YS2Br2 (space group P-1) was studied in r²SCAN+rVV10, where its in-plane conduction-band effective mass equals 6.6 m_0, its me* (DOS) equals 12 m_0, its conduction band effective density of states Nc at 300 K equals 9.9e+20 cm^-3, its energy separation to the next conduction band equals 1.77 eV, its effective mass (holes) equals 25 m_0 and its hole effective mass parallel to the layers equals 31 m_0.
Within r²SCAN+rVV10, AsSSi (space group P-1) is found to have an in-plane conduction-band effective mass of 0.48 m_0, a me* (DOS) of 1.4 m_0, a conduction band effective density of states Nc at 300 K of 4.1e+19 cm^-3, an energy separation to the next conduction band of 0.37 eV, an effective mass (holes) of 1.2 m_0 and a hole effective mass parallel to the layers of 1.6 m_0.
Cl2F2NiTl2 (space group C2/m) was studied in r²SCAN+U+rVV10, where its in-plane conduction-band effective mass equals 3.5 m_0, its me* (DOS) equals 9.7 m_0, its conduction band effective density of states Nc at 300 K equals 7.6e+20 cm^-3, its energy separation to the next conduction band of the same spin equals 0.25 eV, its effective mass (holes) equals 1.6 m_0 and its hole effective mass parallel to the layers equals 1.4 m_0.
C34H18O20Sr5 (space group P-1) was studied in r²SCAN+rVV10, where its in-plane conduction-band effective mass equals 6.5 m_0, its me* (DOS) equals 8.5 m_0, its conduction band effective density of states Nc at 300 K equals 6.2e+20 cm^-3, its energy separation to the next conduction band equals 0.01 eV, its effective mass (holes) equals 19 m_0 and its hole effective mass parallel to the layers equals 20 m_0.
Within r²SCAN+rVV10, F8Sn2Zr (space group C2/m) is found to have an in-plane conduction-band effective mass of 5.9 m_0, a me* (DOS) of 7.9 m_0, a conduction band effective density of states Nc at 300 K of 5.5e+20 cm^-3, an energy separation to the next conduction band of 0.00 eV, an effective mass (holes) of 3.8 m_0 and a hole effective mass parallel to the layers of 4.2 m_0.
Within r²SCAN+rVV10, PbS (space group Pnma) is found to have an in-plane conduction-band effective mass of 0.21 m_0, a me* (DOS) of 0.52 m_0, a conduction band effective density of states Nc at 300 K of 9.3e+18 cm^-3, an energy separation to the next conduction band of 0.40 eV, an effective mass (holes) of 0.38 m_0 and a hole effective mass parallel to the layers of 0.28 m_0. When PbS (Fm-3m) is measured, the hole mass is 0.1 m_e (approximate).
Within r²SCAN+rVV10, Br2NbO (space group C2) is found to have an in-plane conduction-band effective mass of 0.69 m_0, a me* (DOS) of 1.7 m_0, a conduction band effective density of states Nc at 300 K of 5.6e+19 cm^-3, an energy separation to the next conduction band of 0.31 eV, an effective mass (holes) of 7.5 m_0 and a hole effective mass parallel to the layers of 8.5 m_0.
Within r²SCAN+rVV10, O6Sb2U (space group C2/m) is found to have an in-plane conduction-band effective mass of 11 m_0, a me* (DOS) of 26 m_0, a conduction band effective density of states Nc at 300 K of 3.4e+21 cm^-3, an energy separation to the next conduction band of 0.00 eV, an effective mass (holes) of 1.0 m_0 and a hole effective mass parallel to the layers of 0.98 m_0.
Within r²SCAN+rVV10, ClH2LuO2 (space group P2_1/m) is found to have an in-plane conduction-band effective mass of 1.0 m_0, a me* (DOS) of 1.0 m_0, a conduction band effective density of states Nc at 300 K of 2.7e+19 cm^-3, an energy separation to the next conduction band of 0.55 eV, an effective mass (holes) of 1.7 m_0 and a hole effective mass parallel to the layers of 1.4 m_0.
Within r²SCAN+rVV10, CaBrCl (space group P21/m) is found to have an in-plane conduction-band effective mass of 0.82 m_0, a me* (DOS) of 1.7 m_0, a conduction band effective density of states Nc at 300 K of 5.8e+19 cm^-3, an energy separation to the next conduction band of 0.00 eV, an effective mass (holes) of 1.4 m_0 and a hole effective mass parallel to the layers of 2.6 m_0.
Within r²SCAN+rVV10, KNaS2Sn (space group C2/m) is found to have an in-plane conduction-band effective mass of 0.47 m_0, a me* (DOS) of 0.88 m_0, a conduction band effective density of states Nc at 300 K of 2.1e+19 cm^-3, an energy separation to the next conduction band of 0.33 eV, an effective mass (holes) of 3.4 m_0 and a hole effective mass parallel to the layers of 2.5 m_0.
Cs3FO (space group P2_1/m) was studied in r²SCAN+rVV10, where its in-plane conduction-band effective mass equals 0.45 m_0, its me* (DOS) equals 0.48 m_0, its conduction band effective density of states Nc at 300 K equals 8.3e+18 cm^-3, its energy separation to the next conduction band equals 0.79 eV, its effective mass (holes) equals 5.5 m_0 and its hole effective mass parallel to the layers equals 3.8 m_0.
Within r²SCAN+rVV10, ordered Hf0.5Ti0.5S3 (space group Pm) is found to have an in-plane conduction-band effective mass of 0.67 m_0, a me* (DOS) of 1.6 m_0, a conduction band effective density of states Nc at 300 K of 5.2e+19 cm^-3, an energy separation to the next conduction band of 0.68 eV, an effective mass (holes) of 0.86 m_0 and a hole effective mass parallel to the layers of 0.58 m_0.
Within r²SCAN+rVV10, BrS2Ta (space group Cmcm) is found to have an in-plane conduction-band effective mass of 0.50 m_0, a me* (DOS) of 1.9 m_0, a conduction band effective density of states Nc at 300 K of 6.5e+19 cm^-3, an energy separation to the next conduction band of 0.13 eV, an effective mass (holes) of 0.44 m_0 and a hole effective mass parallel to the layers of 0.36 m_0.
YMnInS3 (space group Pnma) was studied in r²SCAN+rVV10, where its in-plane conduction-band effective mass equals 1.6 m_0, its me* (DOS) equals 1.9 m_0, its conduction band effective density of states Nc at 300 K equals 6.4e+19 cm^-3, its energy separation to the next conduction band of the same spin equals 0.00 eV, its effective mass (holes) equals 1.1 m_0 and its hole effective mass parallel to the layers equals 1.3 m_0.
Within r²SCAN+rVV10, Sm(NH2SO3)3·H2O (space group P-1) is found to have an in-plane conduction-band effective mass of 2.0 m_0, a me* (DOS) of 1.9 m_0, a conduction band effective density of states Nc at 300 K of 6.5e+19 cm^-3, an energy separation to the next conduction band of 0.52 eV, an effective mass (holes) of 16 m_0 and a hole effective mass parallel to the layers of 18 m_0.